## triclinic ZnNiCo₃O₈ (#2)
r2SCAN+U results
density: 5.41 g/cm³
energy above competing phases: 135 meV/atom

## cubic MgTiRh₂ (#225)
r2SCAN meta-GGA results
density: 7.97 g/cm³
energy above competing phases: 10 meV/atom
cohesive energy: 5.15 eV/atom
states at Fermi level: 0.14 per eV per atom

## orthorhombic CsMnHfAsS₂ (#63)
r2SCAN meta-GGA results
density: 5.35 g/cm³
energy above competing phases: 44 meV/atom
cohesive energy: 4.48 eV/atom

## monoclinic NiPS (#15)
r2SCAN meta-GGA results
density: 4.13 g/cm³
energy above competing phases: -3 meV/atom
cohesive energy: 4.12 eV/atom

## tetragonal ordered Hg₀.₅Cd₀.₅Se (#122)
DFT (PBE) results
density: 6.47 g/cm³
energy above competing phases: 4 meV/atom
cohesive energy: 1.96 eV/atom
states at Fermi level: 0.00 per eV per atom

## monoclinic MnFe₂CoB₄ (#6)
DFT (PBE) results
density: 6.97 g/cm³
energy above competing phases: 18 meV/atom
cohesive energy: 5.86 eV/atom
states at Fermi level: 0.63 per eV per atom

## L12 LaPb₃
r2SCAN meta-GGA results
density: 10.43 g/cm³
energy above competing phases: -18 meV/atom
cohesive energy: 3.65 eV/atom
states at Fermi level: 0.74 per eV per atom

## tetragonal Li₂Ti₂MoOF₁₄ (#88)
r2SCAN+rVV10 results
density: 3.23 g/cm³
energy above competing phases: 20 meV/atom
cohesive energy: 4.99 eV/atom

## Cs2BaHgCl6 (Fm-3m)
r2SCAN+rVV10 results
density: 3.88 g/cm³
energy above competing phases: 74 meV/atom
cohesive energy: 3.30 eV/atom

## Gd6BSb2 (P-62m)
DFT (PBE) results
density: 8.24 g/cm³
energy above competing phases: 51 meV/atom
cohesive energy: 4.35 eV/atom
states at Fermi level: 0.75 per eV per atom

## cubic Rh₂TiGa (#225)
r2SCAN meta-GGA results
density: 9.56 g/cm³
cohesive energy: 5.52 eV/atom
states at Fermi level: 0.73 per eV per atom

## RbSrCl3 (Pnma)
r2SCAN meta-GGA results
density: 2.77 g/cm³
energy above competing phases: 15 meV/atom
cohesive energy: 3.89 eV/atom